At the r²SCANh level, MgHgCd2S4 in I-42m, #121 shows an εs of 9.8.

At the r²SCAN+rVV10 level, K2Si2S5 in C2/c, #15 shows an εs of 7.0.

When Y3Ga5O12 (Ia-3d) is measured, the static permittivity is 11.56 (ceramic, sintered at 1500 C). According to hybrid DFT (HSE06), YGG garnet has an εs of 12.7.

In the lab, SrSnO3 (Pnma) shows a static permittivity of 12 (ceramic). According to DFT (r2SCAN), cubic SrSnO3 in Pm-3m has an εs of 39.8.